First-principles data

| Formula | System | Method | Remark | Result |
|---|---|---|---|---|
| forward step Hf(N(CH₃)₂)* → Hf* + N(CH₃)₂* on the mixed Hf/N-terminated HfN(100) surface | - | harmonic transition-state theory on r²SCAN+rVV10//rev-vdW-DF2 | the same calculation in rev-vdW-DF2 missed its lab check on barriers; the program warned about an electronic state | log10 k_fwd (s⁻¹) at 200 °C -0.4; log10 k_fwd (s⁻¹) at 300 °C 1.9; log10 k_fwd (s⁻¹) at 400 °C 3.5; log10(k_rev/s⁻¹) at 300 °C, per site at unit coverages 8.0 |
| reaction Me-amd* → CH3NC(CH3)NCH2* + H* on Ni-terminated δ-Ni2Si(100) (axes b < a < c) | Me-amd: N,N'-dimethylacetamidinate | harmonic transition-state theory on RPBE//rev-vdW-DF2 | - | log10 k_fwd (s⁻¹) at 200 °C 4.5; log10 k_fwd (s⁻¹) at 300 °C 6.0; log10 k_fwd (s⁻¹) at 400 °C 7.1; log10(k_rev/s⁻¹) at 300 °C, per site at unit coverages 6.9 |
| dissociation of SiF₃CH₃* into SiF₂CH₃* and F* on Si-terminated hexagonal MoSi₂(101̄1) | - | harmonic transition-state theory on RPBE//rev-vdW-DF2 | - | log10 k_fwd (s⁻¹) at 200 °C -3.6; log10 k_fwd (s⁻¹) at 300 °C -0.9; log10 k_fwd (s⁻¹) at 400 °C 0.9; log10(k_rev/s⁻¹) at 300 °C, per site at unit coverages 1.8; log10 of the reactive sticking coefficient at 300 °C -17.5 |
| reaction Al(hfac)* → Al* + hfac* on Ru(0001) | hfac: hexafluoroacetylacetonate | harmonic transition-state theory on RPBE//rev-vdW-DF2 | - | log10 k_fwd (s⁻¹) at 200 °C -1.6; log10 k_fwd (s⁻¹) at 300 °C 1.1; log10 k_fwd (s⁻¹) at 400 °C 2.9; log10(k_rev/s⁻¹) at 300 °C, per site at unit coverages 9.8 |
| SiClCH₂CHCH₂* → SiCH₂CHCH₂* + Cl* step on the Si-terminated IrSi(011) slab (axes b < a < c) | - | harmonic transition-state theory on rev-vdW-DF2 | this method missed its lab check on barriers; the saddle has no imaginary mode on a rigid slab | log10 k_fwd (s⁻¹) at 200 °C 7.9; log10 k_fwd (s⁻¹) at 300 °C 8.7; log10 k_fwd (s⁻¹) at 400 °C 9.2; log10(k_rev/s⁻¹) at 300 °C, per site at unit coverages 8.5 |
| surface reaction Al(C₂H₅)Cl₂_ads → Al(C₂H₅)Cl_ads + Cl_ads on Al₃Sc(111), Al/Sc termination | - | harmonic transition-state theory on RPBE//rev-vdW-DF2 | - | log10 k_fwd (s⁻¹) at 200 °C 12.0; log10 k_fwd (s⁻¹) at 300 °C 12.1; log10 k_fwd (s⁻¹) at 400 °C 12.2; log10(k_rev/s⁻¹) at 300 °C, per site at unit coverages 9.6; log10 of the reactive sticking coefficient at 300 °C -0.1 |
| reaction Ta(N(CH3)2)5(NH)* → Ta(N(CH3)2)4(NH)* + N(CH3)2* on N-terminated ε-TaN(10-11) | - | harmonic transition-state theory on RPBE//rev-vdW-DF2 | - | log10 k_fwd (s⁻¹) at 200 °C 6.3; log10 k_fwd (s⁻¹) at 300 °C 7.5; log10 k_fwd (s⁻¹) at 400 °C 8.4; log10(k_rev/s⁻¹) at 300 °C, per site at unit coverages -22.5 |
| the reaction CH3F* → CH3* + F* on Mo(110) | - | harmonic transition-state theory on rev-vdW-DF2 | this method missed its lab check on barriers | log10 k_fwd (s⁻¹) at 200 °C 6.6; log10 k_fwd (s⁻¹) at 300 °C 7.8; log10 k_fwd (s⁻¹) at 400 °C 8.6; log10(k_rev/s⁻¹) at 300 °C, per site at unit coverages -11.7; log10 of the reactive sticking coefficient at 300 °C -4.3 |
| PF* → F* + P* on Al/Co-terminated CoAl(110) | - | harmonic transition-state theory on RPBE//rev-vdW-DF2 | the saddle is mainly another motion than the bond's breaking | log10 k_fwd (s⁻¹) at 200 °C 10.7; log10 k_fwd (s⁻¹) at 300 °C 11.0; log10 k_fwd (s⁻¹) at 400 °C 11.2; log10(k_rev/s⁻¹) at 300 °C, per site at unit coverages 8.2 |
| the reaction CH3C(O)CC(CH3)O* + O* → CH3C(O)CC(CH2)O* + OH* on Ir(211) | - | harmonic transition-state theory on r²SCAN+rVV10//rev-vdW-DF2 | the same calculation in rev-vdW-DF2 missed its lab check on barriers | log10 of the forward rate coefficient in s⁻¹ per surface site at 200 °C, for unit coverages of the reactants -2.3; log10 of the forward rate coefficient in s⁻¹ per surface site at 300 °C, for unit coverages of the reactants 0.2; log10 of the forward rate coefficient in s⁻¹ per surface site at 400 °C, for unit coverages of the reactants 2.0; log10(k_rev/s⁻¹) at 300 °C, per site at unit coverages 0.2 |
| reaction cyclo[CH(SiH2)CHCHCHCH]* → cyclo[CH(SiH)CHCHCHCH]* + H* on Si-terminated ZrSi2(021) (axes c < a < b) | - | harmonic transition-state theory on rev-vdW-DF2 | this method missed its lab check on barriers | log10 k_fwd (s⁻¹) at 200 °C 8.2; log10 k_fwd (s⁻¹) at 300 °C 9.1; log10 k_fwd (s⁻¹) at 400 °C 9.7; log10(k_rev/s⁻¹) at 300 °C, per site at unit coverages 6.9 |
| surface reaction HCN_ads → CH_ads + N_ads on single-crystal Cu(111) | - | harmonic transition-state theory on r²SCAN+rVV10//rev-vdW-DF2 | the same calculation in rev-vdW-DF2 missed its lab check on barriers | log10 k_fwd (s⁻¹) at 200 °C -11.3; log10 k_fwd (s⁻¹) at 300 °C -7.5; log10 k_fwd (s⁻¹) at 400 °C -4.8; log10(k_rev/s⁻¹) at 300 °C, per site at unit coverages 7.1; log10 of the reactive sticking coefficient at 300 °C -18.1 |
| the reaction CHOH* → CH* + OH* on Si-terminated Mo5Si3(110) | - | harmonic transition-state theory on rev-vdW-DF2 | this method missed its lab check on barriers | log10 k_fwd (s⁻¹) at 200 °C 12.8; log10 k_fwd (s⁻¹) at 300 °C 12.8; log10 k_fwd (s⁻¹) at 400 °C 12.9; log10(k_rev/s⁻¹) at 300 °C, per site at unit coverages -0.4 |
| cyclo[CH₂CH₂CH₂CH₂CH₂CH₂CH₂CH₂]_ads → cyclo[CH₂CH₂CH₂CH₂CH₂CH₂CH₂CH]_ads + H_ads at the rhodium (111) surface | - | harmonic transition-state theory on RPBE//rev-vdW-DF2 | the reactant is unbound in this method, so this means little | log10 k_fwd (s⁻¹) at 200 °C 4.7; log10 k_fwd (s⁻¹) at 300 °C 6.1; log10 k_fwd (s⁻¹) at 400 °C 7.2 |
| reaction Cu(dmap)2* → Cu(CH3N(CH3)CH2CH(CH2)O)(dmap)* + H* on Al-terminated θ-CuAl2(001) precovered with 5.5 CH3 per nm² | 1.83 nm² cell, dmap: 1-dimethylamino-2-propoxide | harmonic transition-state theory on r²SCAN+rVV10//rev-vdW-DF2 | the same calculation in rev-vdW-DF2 missed its lab check on clean surfaces' barriers; the surface itself rearranges; the layer rearranges into a higher form than its reference, and a lower one may exist; may be too fast, as any rise to the separated fragments isn't counted | log10 k_fwd (s⁻¹) at 200 °C -3.3; log10 k_fwd (s⁻¹) at 300 °C -0.5; log10 k_fwd (s⁻¹) at 400 °C 1.5; log10 of the probability of reaction per impinging gas molecule at 300 °C, provided the layer does not block it 0.0 |
| the reaction ring-C6* → chain-C6* on Al-terminated γ-TiAl(110) | chain-C6: a chain of bare carbon atoms, ring-C6: a ring of bare carbon atoms | harmonic transition-state theory on rev-vdW-DF2 | this method missed its lab check on barriers; the surface itself rearranges | log10 k_fwd (s⁻¹) at 200 °C 7.8; log10 k_fwd (s⁻¹) at 300 °C 8.8; log10 k_fwd (s⁻¹) at 400 °C 9.5; base-10 logarithm of the reverse reaction rate constant in s⁻¹ at 300 °C -8.2 |
| the reaction CH2OH* → CHOH* + H* on Si-terminated MnP-type RhSi(011) (axes b < a < c) | - | harmonic transition-state theory on RPBE//rev-vdW-DF2 | - | log10 k_fwd (s⁻¹) at 200 °C 3.0; log10 k_fwd (s⁻¹) at 300 °C 4.7; log10 k_fwd (s⁻¹) at 400 °C 5.9; log10(k_rev/s⁻¹) at 300 °C, per site at unit coverages 9.2 |
| the reaction Al(N(CH3)2)2(Me-amd)* → Al(N(CH3)2)(Me-amd)* + N(CH3)2* on Al/Ir-terminated IrAl(110) | Me-amd: N,N'-dimethylacetamidinate | harmonic transition-state theory on rev-vdW-DF2 | this method missed its lab check on barriers | log10 k_fwd (s⁻¹) at 200 °C 5.7; log10 k_fwd (s⁻¹) at 300 °C 7.4; log10 k_fwd (s⁻¹) at 400 °C 8.6; log10(k_rev/s⁻¹) at 300 °C, per site at unit coverages 2.1; log10 of the reactive sticking coefficient at 300 °C 0.0 |
| the reaction CH3CH2CH2C* → CH3CH2CHC* + H* on Pt(111) | - | harmonic transition-state theory on rev-vdW-DF2 | this method missed its lab check on barriers | log10 k_fwd (s⁻¹) at 200 °C 4.6; log10 k_fwd (s⁻¹) at 300 °C 6.1; log10 k_fwd (s⁻¹) at 400 °C 7.1; log10(k_rev/s⁻¹) at 300 °C, per site at unit coverages 6.1 |
| reaction Ti(N(CH3)2)2N* → Ti(N(CH3)2)N* + N(CH3)2* on N/Ti-terminated TiN(100) | - | harmonic transition-state theory on RPBE//rev-vdW-DF2 | - | log10 k_fwd (s⁻¹) at 200 °C -6.9; log10 k_fwd (s⁻¹) at 300 °C -3.4; log10 k_fwd (s⁻¹) at 400 °C -0.9; log10(k_rev/s⁻¹) at 300 °C, per site at unit coverages 7.1 |
| the reaction SiN(CH3)2* → N(CH3)2* + Si* on Co/Si-terminated CoSi(100) | - | harmonic transition-state theory on rev-vdW-DF2 | this method missed its lab check on barriers; no saddle was found on the path | log10 k_fwd (s⁻¹) at 200 °C 11.2; log10 k_fwd (s⁻¹) at 300 °C 11.8; log10 k_fwd (s⁻¹) at 400 °C 12.2; log10(k_rev/s⁻¹) at 300 °C, per site at unit coverages 9.7 |
| reaction cyclo[CH(Si)CHCHCHCH]* → (Cp)* + Si* on Si-terminated C49-TiSi2(021) (axes a < c < b) | - | harmonic transition-state theory on optB88-vdW//rev-vdW-DF2 | the same calculation in rev-vdW-DF2 missed its lab check on barriers | log10 k_fwd (s⁻¹) at 200 °C 5.9; log10 k_fwd (s⁻¹) at 300 °C 7.0; log10 k_fwd (s⁻¹) at 400 °C 7.8; log10(k_rev/s⁻¹) at 300 °C, per site at unit coverages 7.8 |
| the reaction Al(CH3CH(CH2)CH3)3* + RhCl(CO)2* → Al(CH3CH(CH2)CH3)3Cl* + Rh(CO)2* on Al/Rh-terminated RhAl(110) | - | harmonic transition-state theory on rev-vdW-DF2 | this method missed its lab check on barriers; only an estimate, as no saddle converged | log10 of the forward rate coefficient in s⁻¹ per surface site at 200 °C, for unit coverages of the reactants -0.9; log10 of the forward rate coefficient in s⁻¹ per surface site at 300 °C, for unit coverages of the reactants 1.6; log10 of the forward rate coefficient in s⁻¹ per surface site at 400 °C, for unit coverages of the reactants 3.4; log10(k_rev/s⁻¹) at 300 °C, per site at unit coverages -1.7 |
| Al(CH₃)I* → Al(CH₃)* + I* on the Al-terminated Al₃Ta(110) surface | - | harmonic transition-state theory on optB88-vdW//rev-vdW-DF2 | the same calculation in rev-vdW-DF2 missed its lab check on barriers; the saddle has no imaginary mode on a rigid slab | log10 k_fwd (s⁻¹) at 200 °C 9.3; log10 k_fwd (s⁻¹) at 300 °C 9.8; log10 k_fwd (s⁻¹) at 400 °C 10.2; log10(k_rev/s⁻¹) at 300 °C, per site at unit coverages 12.1 |